1. amorphous indium gallium zinc oxide with an atomic ratio of In:Ga:Zn = 3:2:1, O atom (bonded to 2 In and 1 Ga; to 2 In, 1 Ga and 1 Zn without the defect; 2.65 Å from the defect) at an O vacancy holding one H (charge -1; as H on metal; the missing O was bonded to 1 In, 1 Ga and 1 Zn; nearest metals In at 1.7 Å, Ga at 1.8 Å, Ga at 2.7 Å, Ga at 3.1 Å and In at 3.7 Å): r2SCAN (remark: not checked against measurements; a learned potential made the glass; metals trap two of the electrons, and in HSE06 such forms are almost never as stable as charge +1; includes a lasting rearrangement of the glass; without the cell's charged background, about 0.2 eV higher per unit of positive charge; with the core hole its sign may differ) initial-state O 1s core-level binding energy shift relative to the O average in the defect-free film -0.54 eV, initial-state O 1s core-level shift (CLS) from the same atom's binding energy in the pristine structure -0.56 eV
2. amorphous indium gallium zinc oxide with an atomic ratio of In:Ga:Zn = 1:3:6, O atom (bonded to 1 Ga and 3 Zn; 3.64 Å from the defect) at an O vacancy (charge 0; the missing O was bonded to 1 Ga and 3 Zn; nearest metals Ga at 1.6 Å, Zn at 1.6 Å, Zn at 2.1 Å, Zn at 2.4 Å and Ga at 3.4 Å): r2SCAN (remark: such values missed their lab check; a learned potential made the glass) nuclear quadrupole coupling constant C_Q of ¹⁷O 2.37 MHz, quadrupolar asymmetry parameter ηQ 0.79
3. Si-O hydrolysis step in acidic wet etching of SiO2 (modeled by the Si(OH)3-OSiH3 cluster) with aqueous H3O⁺, 6 extra explicit H2O, [etchant] = 1 M, associative pathway: LC-ωPBE-D3(BJ)/SMD//B3LYP-D4 (remark: this method missed its lab check; probably too high, as the hydronium must stay beside the bond) largest free energy barrier at 25 °C measured from the reactants or any preceding minimum 72.3 kJ mol⁻¹, decadic logarithm of the Eyring–Polanyi rate per bond in s⁻¹ at 25 °C with etchant at 1 mol dm⁻³ 0.1
4. Mo (Im-3m), decohesion at a (100) layer of titanium atoms substituting for molybdenum, Ti coverage 2.52 atoms nm⁻² or 1 per 4 primitive 1×1 cells, no net cell charge, cleavage through a 1.58 Å interlayer gap: PBEsol on rescaled r2SCAN geometries (remark: not checked against measurements; may be of another magnetic state) change in rigid work of separation per Ti atom relative to the pure crystal -0.32 eV, peak cohesive stress in unrelaxed cleavage, approximated by the stress at r2SCAN's peak-stress opening 42.3 GPa, relative change in cohesive strength vs. the pure crystal (estimated at the r2SCAN peak-stress separation) 0.2 %
5. wurtzite-structure AlN containing 4.17 at.% gallium and 4.17 at.% yttrium relative to total cations, σ = 0, Al44Ga2Y2N48 SQS (one configuration), homogeneous P reversal, wurtzite → h-BN-like → inverted wurtzite: PBEsol (remark: the same calculation in r2SCAN+rVV10 missed its lab check; real films switch at far lower fields) forward intrinsic coercive field (maximum-slope estimate from the switching path) 27.3 MV/cm, ideal coercive field from the steepest point of the switching energy profile, backward 27.4 MV/cm
6. NbC (Fm-3m), tin-on-niobium substitution: r2SCAN Sn Bader charge 1.79 e, local magnetic moment on Sn 0 μB, defect relaxation volume 3.7 Å^3, closest Sn-C contact 2.27 Å
7. nitrogen on the oxygen site near the interface of a-Al2O3 on a-InGaZn4O7, layer: amorphous InGaZn4O7, distance from interface 1: 1.0 Å, bonded atoms: 1 Al + 2 Ga + 1 Zn: HISS (remark: one site in one model; a metastable level in HSE06; includes a wider rearrangement of the stack; the same calculation in HSE06 missed its lab check) ε(+3/+2) − E_VBM, a-InGaZn4O7 1.34 eV, ε(+2/+1) − E_VBM, a-InGaZn4O7 2.05 eV, ε(+2/0) − E_VBM, a-InGaZn4O7 1.85 eV, ε(+1/0) − E_VBM, a-InGaZn4O7 1.65 eV
8. MgO (Fm-3m), Ga on Mg's site next to Ti on Mg's site, charge 0, spin 1/2, about C2v symmetry, nucleus: Ga with 4 O at 2.08 to 2.24 Å, part of the defect, 2.62 Å from the atom with the most spin: PBEsol on HSE06 geometries (remark: this charge is never the stable one) nuclear quadrupole coupling constant (NQCC) of gallium-69 -26.9 MHz, local spin population from Voronoi analysis -0.017 electrons
9. vacant Al site close to the coherent, pseudomorphic Al0.5Ga0.5N/GaN(0001) interface, 4.1 Å deep on the Al0.5Ga0.5N side of interface 1 with Ga-polar (0001) GaN, 4 N neighbours: HSE06 (remark: one site in one model; the defect moves or rebonds away from this site; not converged with the cell's size; this method missed its lab check) effective correlation energy U for defect charge q = +3 1.03 eV
10. Nb4N3 (I4/mmm), diffusion of interstitial tin: r2SCAN net Bader charge of the Sn atom in the transition state -0.62 e, local magnetic moment on Sn in the transition state 0 μB, relaxation volume at the saddle point 29.2 Å^3, d_min(Sn-Nb) at the TS 2.50 Å, d_min(Sn-N) at the TS 3.01 Å
11. 4H-SiC, titanium-on-silicon substitution next to an arsenic-on-silicon substitution, 4H polytype, charge 0, spin 1/2, on the hexagonal site of Si and the quasi-cubic site of Si, about Cs symmetry, nucleus: Ti with 4 C at 2.01 to 2.13 Å, part of the defect and with the most spin: r2SCAN on HSE06 geometries (remark: not checked against measurements) CQ(⁴⁷Ti) -26.2 MHz
12. RuCl2(CO)3* → RuCl2(CO)2* + CO* on Al-terminated RuAl(100) with 1.9 CH3CH(CH2)CH3 nm⁻² preadsorbed, in-plane cell area 1.07 nm²: RPBE//rev-vdW-DF2 apparent activation energy relative to the gas-phase reactant -1.34 eV, transition-state destabilisation relative to the clean surface, both energies referenced to the gas (positive = less stable) 0.83 eV
13. hydroxylated anatase TiO2(001) surface with a terminal OH density of 4.7 nm⁻², reaction O-H* + Ti(NEtMe)4 → O-Ti(NEtMe)3* + HNEtMe (first ligand exchange), A = 1.28 nm² per surface cell: r2SCAN+rVV10 (remark: this method missed its lab check on barriers; no saddle was found) ΔE‡ (from the start of the path) 0.00 eV, overall barrier height, largest energy difference between any state and a later, higher one, counting desorption 0.18 eV
14. polar o-phase (Pca21) ZrO2 (011) film with 8 layers of metal ions and vacuum on both sides, polar c axis, -3% in-plane biaxial strain, unpassivated: r2SCAN+rVV10 (remark: not checked against measurements) bulk stress σxx at the same strain (x along the 5.12 Å in-plane cell edge, tension positive) -12.80 GPa, in-plane stress σ orthogonal to the 5.12 Å cell vector (bulk reference at the same strain, + tensile, − compressive) -10.58 GPa, absolute value of the bulk shear stress τxy at the film's strain (x along the 5.12 Å lattice vector, z along the film normal) 0.00 GPa
15. vapor-phase ligand metathesis of TiF4 with BBr3 giving TiBrF3 and BBr2F: transition-state theory with Eckart tunneling on PW6B95-D3(BJ)//ωB97X-D3(BJ) (remark: not checked against measurements) log10 rate constant (cm3 molecule-1 s-1, 100 °C, high-P limit) -16.6, log10 rate constant (cm3 molecule-1 s-1, 200 °C, high-P limit) -16.0, log10 rate constant (cm3 molecule-1 s-1, 300 °C, high-P limit) -15.5, log10 rate constant (cm3 molecule-1 s-1, 400 °C, high-P limit) -15.2
16. hydrogenated amorphous silicon carbonitride (a-SiCN:H, 21 at.% H, Si46N32C26H28 cell), reaction Si-N + HCl → Si-Cl + H-N of one molecule with one Si-N bond, at the bond with the lowest TS energy found: PBE0-D3(BJ) on r2SCAN+rVV10 geometries (remark: barely checked against measurements; the glass is a bond-switching model; this glass's gap and easiest reactions may be those of defects; probably about 0.2 eV too low, to judge by coupled cluster on molecules; the molecule may have easier ways to react; the attacked bond doesn't fully break) activation barrier ΔE‡ referenced to the molecule's most stable precursor state at the bond 0.18 eV
17. GaN (hexagonal, P63mc) with 6.25% Sb occupancy on the N site (2.7×10²¹ cm⁻³), regularly spaced neutral dopants, constrained to the pristine r2SCAN cell, no SO coupling: HSE06 on r2SCAN geometries (remark: not checked against measurements) conduction-band velocity normalised to the undoped value, after correction for supercell folding, at the energy to which one electron per dopant would fill the band 0.95, Bloch character of the unfolded conduction band at the filling level for one electron per dopant atom 52 %, site-projected CB weight on Sb (at the filling level for 1 electron/dopant) 0.7 %, projected weight of the undoped conduction band on the atom to be replaced, at the level one electron per dopant would reach 4.1 %
18. amorphous In-Ga oxide (In:Ga = 1:2), H atom (neighbours Ga at 1.53 Å (which has 4 O); nearest O at 2.72 and 2.86 Å) at an O vacancy holding two H (charge 0; as two H on metals; the missing O was bonded to 2 In and 1 Ga; nearest metals Ga at 1.9 Å, Ga at 2.7 Å, In at 2.9 Å, Ga at 3.2 Å and In at 3.3 Å): LAK on r2SCAN geometries (remark: such values missed their lab check, which had only other elements; a learned potential made the glass) C_Q(²H) 0.083 MHz, quadrupolar asymmetry parameter ηQ 0.03
19. NiF2(110), reaction NiI2* → Ni vacancy + NiI2(g) at a top Ni atom (originally bonded to 5 F), 1.20 nm² cell: HSE06-D3(BJ)//r2SCAN+rVV10 (remark: not checked against measurements) energy to desorb the etch product 3.27 eV
20. F on O's site in amorphous Ga-Zn oxide (Ga:Zn = 1:5), charge +1, as a fluoride ion, with F bonded to Ga at 1.81 Å, Zn at 2.01 Å: r2SCAN (remark: a learned potential made the glass) highest defect-mode frequency in the harmonic, fixed-host approximation 547 cm⁻¹, q_Bader of that F -0.78 e
21. the reaction SiCl4* → SiCl3* + Cl* on Si-terminated TaSi2(10-12) precovered with 6.5 I per nm², 1.53 nm² cell: optB88-vdW//rev-vdW-DF2 (remark: the same calculation in rev-vdW-DF2 missed its lab check on clean surfaces' barriers; the surface itself rearranges; an adsorbed state may be short-lived; the barrier may be too high, as the path starts above the reactants' lowest state; the layer rearranges into a higher form than its reference, and a lower one may exist; the search may have missed a lower arrangement of the layer; DFT didn't follow the whole path) reaction barrier measured from the adsorbed reactant 3.03 eV
22. c-BN, diffusion of interstitial potassium, path: the lowest for long-range travel, charge +1: HSE06 (remark: a rival form or path lies close; not checked against measurements) lowest eigenvalue of the saddle-point elastic dipole tensor relative to the orientation-averaged ground state (positive for lattice expansion) -15.9 eV, intermediate principal value of the saddle-point elastic dipole tensor relative to the orientation-averaged ground state (positive = expansive) -11.8 eV, highest principal value of the activation elastic dipole tensor (saddle point minus orientation-averaged ground state, positive for expansion) 44.3 eV
23. [Ni(C3H4N2)2(OH)(H2O)3]⁺ dissolved in water, octahedral, triplet, ligand bound by 2 ring N, protonated at ring N ×2; ligand, in any protonation state: imidazole: ωB97M-V/SMD//B3LYP-D4 with no outer waters highest occupied orbital eigenvalue εH -9.111 eV, ε_LUMO (orbital may be diffuse) 0.645 eV, continuum solvation energy -283.2 kJ mol⁻¹, dipole moment (origin at the center of mass) 9.54 D
24. a single Mo adatom on bare C54-TiSi2(001): r2SCAN+rVV10 (remark: this method missed its lab check on metal adatoms; the thin slab distorts; the surface is metastable, as it has a lower form; one such structure, met by chance) E_ads relative to the isolated atom, incorporated or surface-restructured configuration -6.964 eV